Calculated properties

At the ωB97M-V//ωB97X-D3(BJ) level, the gas-phase dissociation GaMe2(nPr)⁺ → GaMe2⁺ + nPr (remark: not checked against measurements) shows a 0 K dissociation energy of 0.89 eV. According to PBE0-D3(BJ)/SMD//B3LYP-D4, the aqueous cleavage of the Ga-O bond of Ga(OH)2(H2O)-OSi(OH)3 (a cluster model of a silicate of Ga) by water (+3 explicit H2O, pure H2O, hydrolysis) (remark: this method missed its lab check; the change with temperature is unreliable; rough, as its top isn't a saddle; the metal has fewer neighbors than in many solids, so may react far more easily than its film; the metal may hold too few waters; ωB97M-V's barriers on metals are below measured ones; forms with a further bridge, which can be much lower, were left out) has a per-bond log10 TST rate (rate in s⁻¹) in water alone at T = 80 °C of 8.0 and a per-bond log10 TST rate (rate in s⁻¹) in water alone at T = 160 °C of 8.8. At the DLPNO-CCSD(T)/CBS//B3LYP-D4 plus ωB97M-V/SMD solvation level, the aqueous cleavage of the Si-O bond of Si(OH)3-OH by OH⁻ (3 further explicit waters, etchant at 1 mol/L, associative path) (remark: this method missed its lab check) shows a free energy of activation ΔG_act (25 °C, max. rise from reactants or any prior minimum) of 51.5 kJ/mol and a log₁₀(k_TST/s⁻¹) per bond (25 °C, [etchant] = 1 M) of 3.8. According to LAK on r2SCAN geometries, a Zn atom (bonded to 4 O; 3.66 Å from the defect) at interstitial H (charge -1; as a hydroxyl; nearest metals Ga at 2.5 Å, Zn at 2.7 Å, In at 2.8 Å, In at 3.1 Å and In at 3.1 Å) in amorphous InGaZnO4 of low density (4.75 g/cm³) (remark: such values missed their lab check; a learned potential made the glass; metals trap two of the electrons, and in HSE06 such forms are almost never as stable as charge +1; includes a lasting rearrangement of the glass; the sign means little, as η is near 1) has a nuclear quadrupole coupling constant C_Q of ⁶⁷Zn of 25.7 MHz. According to PBEsol, a single Mo adatom on Cu(111) with Zn in a quarter of its top layer (remark: the same calculation in r2SCAN+rVV10 missed its lab check on metal adatoms; the added element's arrangement is assumed) has an atomic adsorption energy with respect to the isolated atom (negative means binding) of -2.941 eV. According to ωB97M-V//ωB97X-D3(BJ), gaseous HfF2 (name: hafnium difluoride) (remark: not checked against measurements; the spin-orbit correction may lower a closed shell slightly too much) has a vertical IP of 8.05 eV, an adiabatic ionization energy of 7.78 eV, a vertical electron affinity of 0.65 eV and an adiabatic electron affinity of 0.79 eV. According to r2SCAN, an extra Cu atom in amorphous SiO2 with one OH group to six Si (charge 0, mean over cells' lowest sites) (remark: this method missed its lab check; the glass is a bond-switching model) has a shortest interatomic distance from Cu of 1.49 Å. According to HSE06 ΔSCF on r2SCAN+rVV10 geometries, a C atom (in C5H13AlO; bonded to H, O and 2 C) of reacted AlMe2(OiPr) (turned into C5H13AlFO (with F from the slab, on Si)) on F/Si(100)-(2×1) (1 ML, one F per dimer atom) (coverage = 0.85/nm2) (remark: not checked against measurements; other products may be lower; less sure, as electrons probably drifted into a level that the hole pulls down) has an EB(C 1s) − EB(C 1s of C bonded to H, O and 2 C in gaseous AlMe2(OiPr)) of 1.02 eV. At the PBEsol ΔSCF on r2SCAN+rVV10 geometries level, a C atom (bonded to 3 H and C) of intact adsorbed EtOH on dehydrated amorphous SiO₂ surface exposing strained silicon atoms and bearing 1.4 free OH groups per square nanometer (coverage = 0.69/nm2) (remark: not checked against measurements; one small patch, and a learned potential made the glass; the surface is metastable, as it has a lower form) shows a core-level C 1s binding-energy shift (relative to C bonded to 3 H and C in gaseous EtOH) of 0.59 eV. At the r2SCAN+rVV10 level, Zn adatom on free-standing graphene with a F-passivated six-atom pore (one ring missing), one F on each of the 6 rim atoms (remark: not checked against measurements; a trap on the path costs more to leave) shows an out-of-plane migration barrier through the layer from the landing site of 2.90 eV. At the HSE06 level, Cl at an interstitial site in amorphous Ga-Zn oxide (Ga:Zn = 5:1 at. ratio) (where at net charge -1 it sits as a chloride ion forming a 2.30 Å Cl–Ga bond plus 2.33 Å and 2.81 Å Cl–Zn bonds, electron chemical potential at the CBM, referred to (1/2)Cl₂) (remark: a learned potential made the glass; not checked against measurements; one site in one model; includes a lasting rearrangement of the glass) shows a defect formation energy E^f[X^q] for q = -1 of -0.84 eV. At the optB88-vdW//rev-vdW-DF2 level, O₂/CoSi(100) with mixed Co/Si termination (remark: the same calculation in rev-vdW-DF2 missed its lab check; some starts fell apart, so it may be short-lived) shows a surface binding energy of the adsorbate, Eb (negative if bound) of -2.40 eV and a formation energy with H₂O(g) and H₂(g) as reference states of 2.37 eV. At the ωB97M-V/SMD//B3LYP-D4 level, Ge-H scission by HF₂⁻ (aq., Ge(SiH₃)F₂-H cluster for SiGe) (1 M etchant, 3 more waters treated explicitly, associative channel) (remark: this method missed its lab check; the change with temperature is unreliable; ωB97M-V's barriers for Ge and SiGe are far above those from measured etch rates) shows a free energy of activation ΔG_act (80 °C, max. rise from reactants or any prior minimum) of 114.3 kJ/mol and a log₁₀(k_TST/s⁻¹) per bond (80 °C, [etchant] = 1 M) of -4.0. According to ωB97M-V//ωB97X-D3(BJ), the ReO₃⁻ + Br dissociation channel of isolated ReO₃Br⁻ (remark: not checked against measurements) has a 0 K dissociation energy of 1.92 eV. According to PBEsol, Co at the Σ11 (113)[1-10] symmetric tilt grain boundary in fcc Rh (1.19 solute atoms per nm²) (remark: the same calculation in r2SCAN missed its lab check) has an impurity segregation energy at its preferred segregation site, relative to its preferred site in bulk rhodium (negative if bound) of -0.09 eV. According to LDA, rutile TiO₂ with 2 Ti replaced by La and 2 O by F in a supercell of 8 formula units (lowest in energy of the configurations sampled, zero-stress P1 structure, undistorted rutile axes a ≤ b, monodomain at 0 K with strain held fixed) (remark: the same calculation in r2SCAN+rVV10 missed its lab check; the rutile cell is partly reconstructed; undoped rutile TiO2 comes out much too soft) has a c-axis relative permittivity between −1 and +1 MV/cm of 39.4, an induced polarization P_ind at E = 1 MV/cm (along c, stiffer polarity) of 3.37 μC/cm2, an electrostatic energy density stored under a c-axis field of 1 MV/cm in the stiffer sense of 1.67 J/cm³, an induced polarization P_ind at E = 1 MV/cm (along c, softer polarity) of 3.43 μC/cm2 and a volumetric energy density stored on charging to 1 MV/cm along c with the softer bias polarity of 1.71 J/cm³.